formula  space group  system  experiment  method  remark  result
monoclinic Zr3TiSe2Te6  P2/m  -  -  LDA  -  density of states N(E) averaged over approximately E_F ± 0.4 eV 0.388 states/eV per atom
BaSrPd4Sn4  P-1  -  -  LDA  -  density of states N(E) averaged over approximately E_F ± 0.4 eV 0.476 states/eV per atom
V2Se3Te  P-6m2  -  -  r2SCAN+D3(BJ)  -  density of states N(E) averaged over approximately E_F ± 0.4 eV 0.330 states/eV per atom; spin polarisation of the electronic states near the Fermi level 5.91 %; polycrystalline shear modulus in the Voigt-Reuss-Hill approximation 20.95 GPa; isotropic Young's modulus in the Voigt–Reuss–Hill (VRH) scheme 53.44 GPa; second-order elastic constant C11 110.0 GPa; second-order elastic constant C12 46.17 GPa
orthorhombic NbVN2  Pmm2  2 + 2 superlattice  -  HSE06  -  density of states N(E) averaged over approximately E_F ± 0.4 eV 0.108 states/eV per atom
tetragonal La5YAu4Zn2  I4mm  -  -  r2SCAN  -  density of states N(E) averaged over approximately E_F ± 0.4 eV 0.805 states/eV per atom
orthorhombic Co10TiAl  Imm2  -  -  BLYP  doubtful  density of states N(E) averaged over approximately E_F ± 0.4 eV 1.203 states/eV per atom; spin polarisation of the electronic states near the Fermi level -51.46 %; largest single-site spin moment (m_max) 1.270 Bohr magnetons
trigonal La2YCd3  P-3m1  -  -  r2SCAN  -  density of states N(E) averaged over approximately E_F ± 0.4 eV 0.985 states/eV per atom; energy relative to the composition-weighted average of LaCd and YCd in their Pm-3m forms 17.12 meV/atom
tetragonal TiZrGe  P4/nmm  -  -  TM  -  density of states N(E) averaged over approximately E_F ± 0.4 eV 0.849 states/eV per atom
hexagonal FeS  P63/mmc  -  -  AM05+SOC  -  density of states N(E) averaged over approximately E_F ± 0.4 eV 1.169 states/eV per atom
cubic GeAs2  Pa-3  -  -  HSE06  -  density of states N(E) averaged over approximately E_F ± 0.4 eV 0.277 states/eV per atom
Fe3O4  Fd-3m  at 5 GPa  Fe3O4 (Fd-3m) at ambient pressure: ordered moment = 3.7 μB (powder, for Fe, 298 K, B (octahedral) site, room temperature uncertain)  PBEsol+SOC  -  density of states N(E) averaged over approximately E_F ± 0.4 eV 0.849 states/eV per atom; largest single-site spin moment (m_max) 3.327 Bohr magnetons; maximum absolute site-resolved orbital moment m_orb 0.086 Bohr magnetons
monoclinic La2SbTe  C2/m  -  -  PBEsol  -  density of states N(E) averaged over approximately E_F ± 0.4 eV 0.485 states/eV per atom; ω_max(Γ) of the simulation cell 152.3 cm-1